{"compound": "Ge2ON2", "space_group": "Cmc21", "system": "neutral N vacancy, N-rich", "method": "r²SCAN", "defect formation energy without geometry optimisation [eV]": 3.68, "net magnetic moment change Δμ [μB]": 1}
{"compound": "Na2SrCd2", "space_group": "I4/mmm, tetragonal", "system": "neutral Sr vacancy, Sr-rich", "method": "r²SCAN", "defect formation energy without geometry optimisation [eV]": 2.09}
{"compound": "SrTa2O6", "space_group": "Pnma, orthorhombic", "system": "neutral O vacancy, site 8d at 0.02 0.53 0.28, O-rich", "method": "r²SCAN", "defect formation energy without geometry optimisation [eV]": 6.56, "net magnetic moment change Δμ [μB]": 0.0}
{"compound": "La3Au3Sb4", "space_group": "I-43d, cubic", "system": "neutral La vacancy, La-rich", "method": "r2SCAN+rVV10", "defect formation energy without geometry optimisation [eV]": 5.93}
{"compound": "Y3Pt4Ge6", "space_group": "P2_1/m, monoclinic", "system": "neutral Y vacancy, site 2e at 0.77 0.25 0.06, Y-rich", "method": "r²SCAN", "defect formation energy without geometry optimisation [eV]": 3.91, "net magnetic moment change Δμ [μB]": 0.0}
{"compound": "W5Si3-type Cr5Si3", "system": "neutral Si vacancy, site 4a at 0 0 0.25, Si-rich", "method": "r²SCAN", "defect formation energy without geometry optimisation [eV]": 1.20, "net magnetic moment change Δμ [μB]": 0.0}
{"compound": "TaNiAs", "space_group": "Pnma, orthorhombic", "system": "neutral Ta vacancy, Ta-rich", "method": "r²SCAN", "defect formation energy without geometry optimisation [eV]": 1.13, "net magnetic moment change Δμ [μB]": 0.0}
{"compound": "AuGa2", "space_group": "Fm-3m, cubic", "system": "neutral Ga vacancy, Ga-rich", "method": "r²SCAN", "defect formation energy without geometry optimisation [eV]": 1.03}
{"compound": "Mg2SiO4", "space_group": "Cmc21", "system": "neutral Mg vacancy, site 4a at 0 0.36 0.17, Mg-rich", "method": "r²SCAN", "defect formation energy without geometry optimisation [eV]": 9.05, "net magnetic moment change Δμ [μB]": 2}
{"compound": "Sr5Nb5O17", "space_group": "Pnnm, orthorhombic", "system": "neutral O vacancy, site 4g at 0.29 0.29 0, O-rich", "method": "r²SCAN", "defect formation energy without geometry optimisation [eV]": 6.86, "net magnetic moment change Δμ [μB]": 0.0}
{"compound": "Ca4Bi2O", "space_group": "I4/mmm, tetragonal", "system": "neutral O vacancy, O-rich", "method": "r2SCAN+rVV10", "defect formation energy without geometry optimisation [eV]": 6.91, "net magnetic moment change Δμ [μB]": 0.0}
{"compound": "Mn2CoAl", "space_group": "F-43m, cubic", "system": "neutral Mn vacancy, site 4a at 0 0 0, Mn-rich", "method": "r²SCAN", "defect formation energy without geometry optimisation [eV]": 2.03, "net magnetic moment change Δμ [μB]": -0.6}